Cs2PoAt6 [Fm-3m], aluminum replacing polonium (Al_Po), on 1 of 4 sublattice sites; r2SCAN+D3(BJ) (remark: doubtful); net spin moment of the cell 0.000 μB; largest spin moment on one atom 0.000 μB
V6Au [R-3]; PET-OMAD-S (machine-learned potential); shear modulus (Hill average) 44.98 GPa; Young's modulus (Hill average) 124.5 GPa; elastic constant C11 241.7 GPa; elastic constant C12 154.4 GPa; elastic constant C13 145.9 GPa; elastic constant C33 243.3 GPa
HfZr2 (10-11) [P6/mmm], film thickness 10.0 Å; PBEsol; density of states within about 0.2 eV of the Fermi level 1.421 states/eV per atom
Sr3RhIn3Sn2 [P-62m]; HSE06; theoretical band gap 0.00 eV
In2AlSb3 (010) [Imm2], film thickness 13.6 Å; PBEsol; ionization potential 4.62 eV
CaMg3C6 [Pm]; HSE06; theoretical band gap 2.03 eV
Mn6Ge2P [P-62m], (10-10) surface, 10.9 Å film; HSE06 (remark: doubtful: it includes the strain energy of another functional's geometry); surface energy 1.23 J/m²
Zr6FeGa2 [P-62m], neutral iron on the zirconium site (Fe_Zr) (14-fold site), 27-site supercell, all Δμ = 0 relative to the elemental phases; MACE-MPA-0 (machine-learned potential); defect formation energy 0.99 eV
Mg7Y3Ru [P6_3/mmc]; AM05; density of states within about 0.4 eV of the Fermi level 0.656 states/eV per atom
YIn6 [P4/nbm]; PET-MAD-S 1.6 (machine-learned potential); energy of formation -0.22 eV per atom
Ba2UCuO6 (100) [I4/m], film thickness 5.7 Å; PBEsol; surface energy 0.87 J/m²
Ru2Co3Ni [P3m1]; PBEsol; volume 11.6 Å³ per atom